Simulation summary

GaSb (space group F-43m) doped with 5.5×10²⁰ cm⁻³ C occupying 3.12% of the Sb sublattice, regular array of uncharged dopant atoms, r2SCAN+rVV10-optimized cell of the undoped host, spin-orbit effects omitted; r2SCAN meta-GGA (remark: not checked against measurements); E_VBM − E_F: 0.227 eV
GaP (space group F-43m) doped with 3.9×10²⁰ cm⁻³ Mg occupying 1.56% of the Ga sublattice, periodic dopants in charge state q = 0, undoped lattice parameters from r2SCAN, w/o SOC; r2SCAN meta-GGA (remark: not checked against measurements); E_VBM − E_F: 0.130 eV; ε_c − ε_F: 1.966 eV
AlSb (F-43m) with Si on 1.56% of the Sb sites (2.7×10²⁰ cm⁻³), periodic array of neutral dopants, at the undoped r2SCAN+rVV10 lattice, no spin-orbit coupling; TASK on r2SCAN geometries (remark: not checked against measurements); penetration of the Fermi level into the valence band of the impurity-free host with as many holes in a uniform negative background: 0.115 eV
CdTe (space group F-43m) doped with 2.3×10²⁰ cm⁻³ Li occupying 1.56% of the Cd sublattice, regular array of uncharged dopant atoms, r2SCAN+rVV10-optimized cell of the undoped host, spin-orbit effects omitted; TASK on r2SCAN geometries (remark: not checked against measurements); depth of E_F below the valence-band edge for rigid undoped-host bands with the same hole count: 0.081 eV; g(E_F) of the undoped host in the rigid-band model at equal hole concentration: 4.3e+21 per eV per cm³
2H-MoS2:Sb (P63/mmc, [Sb] = 7.7×10²⁰ cm⁻³, 2.08% of S sites), bulk layered structure, periodically repeated neutral impurities, r2SCAN+rVV10 lattice of the pure host, spin-orbit coupling not included; LAK on r2SCAN+rVV10 geometries (remark: not checked against measurements); depth of E_F below the valence-band edge for rigid undoped-host bands with the same hole count: 0.386 eV; g(E_F) of the undoped host in the rigid-band model at equal hole concentration: 3.3e+21 per eV per cm³
AlAs (space group F-43m) doped with 3.4×10²⁰ cm⁻³ Zn occupying 1.56% of the Al sublattice, periodic dopants in charge state q = 0, undoped lattice parameters from r2SCAN, w/o SOC; LAK on r2SCAN geometries (remark: not checked against measurements); penetration of the Fermi level into the valence band of the impurity-free host with as many holes in a uniform negative background: 0.092 eV
ZnTe (space group F-43m) doped with 5.6×10²⁰ cm⁻³ Li occupying 3.12% of the Zn sublattice, regular array of uncharged dopant atoms, r2SCAN+rVV10-optimized cell of the undoped host, spin-orbit effects omitted; LAK on r2SCAN geometries (remark: not checked against measurements); E_VBM − E_F: 0.155 eV; ε_c − ε_F: 2.307 eV
InAs (space group F-43m) doped with 2.8×10²⁰ cm⁻³ Hg occupying 1.56% of the In sublattice, regular array of uncharged dopant atoms, r2SCAN+rVV10-optimized cell of the undoped host, spin-orbit effects omitted; r2SCAN meta-GGA (remark: not checked against measurements); penetration of the Fermi level into the valence band of the impurity-free host with as many holes in a uniform negative background: 0.115 eV
Fd-3m diamond containing 5.5×10²¹ cm⁻³ of substitutional Al (3.12% of all C sites), periodic dopants in charge state q = 0, undoped lattice parameters from r2SCAN, w/o SOC; TASK on r2SCAN geometries (remark: not checked against measurements); depth of E_F below the valence-band edge for rigid undoped-host bands with the same hole count: 0.920 eV; g(E_F) of the undoped host in the rigid-band model at equal hole concentration: 9.8e+21 per eV per cm³
F-43m phase of GaSb with Ge-for-Sb substitution at 6.25% of the Sb positions (doping level 1.1×10²¹ cm⁻³), regular array of uncharged dopant atoms, r2SCAN+rVV10-optimized cell of the undoped host, spin-orbit effects omitted; r2SCAN meta-GGA (remark: not checked against measurements); penetration of the Fermi level into the valence band of the impurity-free host with as many holes in a uniform negative background: 0.385 eV
BAs (F-43m) with C on 6.25% of the As sites (2.3×10²¹ cm⁻³), periodic array of neutral dopants, at the undoped r2SCAN lattice, no spin-orbit coupling; HSE06 on r2SCAN geometries (remark: not checked against measurements); E_VBM − E_F: 0.587 eV; ε_c − ε_F: 2.342 eV
Si3Ge (P-4m2) containing 1.5×10²¹ Tl atoms/cm³ in place of 12.5% of the Ge atoms, long-range-ordered alloy, regularly spaced neutral dopants, constrained to the pristine r2SCAN cell, no SO coupling; HSE06 on r2SCAN geometries (remark: not checked against measurements; the band is ill-defined at some k-points); E_VBM − E_F: 0.409 eV; ε_c − ε_F: 0.994 eV
Zn-doped γ-InSe (space group R3m), 3.12% Zn on the In sublattice, 5.3×10²⁰ cm⁻³, bulk, neutral dopants in a periodic supercell, site with 3 Se and 1 In neighbors below the layer midplane (along z), pristine r2SCAN+rVV10 lattice constants, 3m site symmetry, SOC neglected; r2SCAN on r2SCAN+rVV10 geometries (remark: not checked against measurements; another form is close in energy, and other methods may prefer it); E_VBM − E_F: 0.288 eV; ε_c − ε_F: 1.058 eV
F-43m phase of AlP with Zn-for-Al substitution at 6.25% of the Al positions (doping level 1.5×10²¹ cm⁻³), periodic dopants in charge state q = 0, undoped lattice parameters from r2SCAN, w/o SOC; LAK on r2SCAN geometries (remark: not checked against measurements); depth of E_F below the valence-band edge for rigid undoped-host bands with the same hole count: 0.206 eV; g(E_F) of the undoped host in the rigid-band model at equal hole concentration: 1.1e+22 per eV per cm³
InAs (F-43m) with Ca on 1.56% of the In sites (2.8×10²⁰ cm⁻³), periodic array of neutral dopants, at the undoped r2SCAN+rVV10 lattice, no spin-orbit coupling; TASK on r2SCAN geometries (remark: not checked against measurements); E_VBM − E_F: 0.108 eV; ε_c − ε_F: 0.813 eV
AlP (F-43m) with Cd on 6.25% of the Al sites (1.5×10²¹ cm⁻³), periodic array of neutral dopants, at the undoped r2SCAN lattice, no spin-orbit coupling; LAK on r2SCAN geometries (remark: not checked against measurements); depth of E_F below the valence-band edge for rigid undoped-host bands with the same hole count: 0.206 eV; g(E_F) of the undoped host in the rigid-band model at equal hole concentration: 1.1e+22 per eV per cm³
GaP (F-43m) with Zn on 1.56% of the Ga sites (3.9×10²⁰ cm⁻³), periodic array of neutral dopants, at the undoped r2SCAN lattice, no spin-orbit coupling; LAK on r2SCAN geometries (remark: not checked against measurements); depth of E_F below the valence-band edge for rigid undoped-host bands with the same hole count: 0.132 eV; g(E_F) of the undoped host in the rigid-band model at equal hole concentration: 4.5e+21 per eV per cm³
GaSb (F-43m) with C on 1.56% of the Sb sites (2.7×10²⁰ cm⁻³), periodic array of neutral dopants, at the undoped r2SCAN+rVV10 lattice, no spin-orbit coupling; TASK on r2SCAN geometries (remark: not checked against measurements); E_VBM − E_F: 0.166 eV; ε_c − ε_F: 0.953 eV
GaP (F-43m) with Be on 6.25% of the Ga sites (1.5×10²¹ cm⁻³), periodic array of neutral dopants, at the undoped r2SCAN lattice, no spin-orbit coupling; TASK on r2SCAN geometries (remark: not checked against measurements); E_VBM − E_F: 0.346 eV; ε_c − ε_F: 2.707 eV
2H-MoTe2:Ta (P63/mmc, [Ta] = 5.4×10²⁰ cm⁻³, 4.17% of Mo sites), bulk layered structure, periodically repeated neutral impurities, r2SCAN+rVV10 lattice of the pure host, spin-orbit coupling not included; LAK on r2SCAN+rVV10 geometries (remark: not checked against measurements; the sampled k-points may miss some valleys); penetration of the Fermi level into the valence band of the impurity-free host with as many holes in a uniform negative background: 0.121 eV
Ge (Fd-3m) with Be on 1.56% of the Ge sites (6.8×10²⁰ cm⁻³), periodic array of neutral dopants, at the undoped r2SCAN lattice, no spin-orbit coupling, conduction band edge taken at L; TASK on r2SCAN geometries (remark: not checked against measurements); depth of E_F below the valence-band edge for rigid undoped-host bands with the same hole count: 0.543 eV; g(E_F) of the undoped host in the rigid-band model at equal hole concentration: 4.4e+21 per eV per cm³
ZnTe (space group F-43m) doped with 5.6×10²⁰ cm⁻³ Na occupying 3.12% of the Zn sublattice, regular array of uncharged dopant atoms, r2SCAN+rVV10-optimized cell of the undoped host, spin-orbit effects omitted; LAK on r2SCAN geometries (remark: not checked against measurements); E_VBM − E_F: 0.145 eV; ε_c − ε_F: 2.260 eV
F-43m phase of ZnTe with Sb-for-Te substitution at 6.25% of the Te positions (doping level 1.1×10²¹ cm⁻³), regular array of uncharged dopant atoms, r2SCAN+rVV10-optimized cell of the undoped host, spin-orbit effects omitted; LAK on r2SCAN geometries (remark: not checked against measurements); E_VBM − E_F: 0.200 eV; ε_c − ε_F: 2.200 eV
BP (F-43m) with Be on 1.56% of the B sites (6.7×10²⁰ cm⁻³), periodic array of neutral dopants, at the undoped r2SCAN lattice, no spin-orbit coupling; TASK on r2SCAN geometries (remark: not checked against measurements); E_VBM − E_F: 0.252 eV; ε_c − ε_F: 1.670 eV
beryllium-doped c-BN (F-43m) (Be on 3.12% of B sites, 2.7×10²¹ Be atoms per cm³), periodic dopants in charge state q = 0, undoped lattice parameters from r2SCAN, w/o SOC; TASK on r2SCAN geometries (remark: not checked against measurements); penetration of the Fermi level into the valence band of the impurity-free host with as many holes in a uniform negative background: 0.327 eV
F-43m phase of BAs with Si-for-As substitution at 3.12% of the As positions (doping level 1.1×10²¹ cm⁻³), periodic dopants in charge state q = 0, undoped lattice parameters from r2SCAN, w/o SOC; r2SCAN meta-GGA (remark: not checked against measurements); depth of E_F below the valence-band edge for rigid undoped-host bands with the same hole count: 0.391 eV; g(E_F) of the undoped host in the rigid-band model at equal hole concentration: 4.7e+21 per eV per cm³
GaAlAs2 (P-4m2) containing 1.4×10²¹ Be atoms/cm³ in place of 12.5% of the Al atoms, long-range-ordered alloy, regularly spaced neutral dopants, constrained to the pristine r2SCAN cell, no SO coupling; HSE06 on r2SCAN geometries (remark: not checked against measurements); E_VBM − E_F: 0.298 eV; ε_c − ε_F: 2.026 eV
ZnTe (F-43m) with Sb on 3.12% of the Te sites (5.6×10²⁰ cm⁻³), periodic array of neutral dopants, at the undoped r2SCAN+rVV10 lattice, no spin-orbit coupling; r2SCAN meta-GGA (remark: not checked against measurements); penetration of the Fermi level into the valence band of the impurity-free host with as many holes in a uniform negative background: 0.160 eV
GaAs (space group F-43m) doped with 6.9×10²⁰ cm⁻³ Hg occupying 3.12% of the Ga sublattice, periodic dopants in charge state q = 0, undoped lattice parameters from r2SCAN, w/o SOC; TASK on r2SCAN geometries (remark: not checked against measurements); penetration of the Fermi level into the valence band of the impurity-free host with as many holes in a uniform negative background: 0.235 eV
BP (F-43m) with C on 3.12% of the P sites (1.3×10²¹ cm⁻³), periodic array of neutral dopants, at the undoped r2SCAN lattice, no spin-orbit coupling; HSE06 on r2SCAN geometries (remark: not checked against measurements); depth of E_F below the valence-band edge for rigid undoped-host bands with the same hole count: 0.357 eV; g(E_F) of the undoped host in the rigid-band model at equal hole concentration: 5.8e+21 per eV per cm³
Mg-doped Ge (Fd-3m, 3.4×10²⁰ cm⁻³, 0.781 at.% substitutional Mg), neutral dopants on a regular lattice, r2SCAN cell of the dopant-free crystal, SOC off, L valley used for the CBM; LAK on r2SCAN geometries (remark: not checked against measurements); depth of E_F below the valence-band edge for rigid undoped-host bands with the same hole count: 0.322 eV; g(E_F) of the undoped host in the rigid-band model at equal hole concentration: 3.5e+21 per eV per cm³
CdTe (space group F-43m) doped with 9.0×10²⁰ cm⁻³ Sb occupying 6.25% of the Te sublattice, regular array of uncharged dopant atoms, r2SCAN+rVV10-optimized cell of the undoped host, spin-orbit effects omitted; r2SCAN meta-GGA (remark: not checked against measurements); penetration of the Fermi level into the valence band of the impurity-free host with as many holes in a uniform negative background: 0.196 eV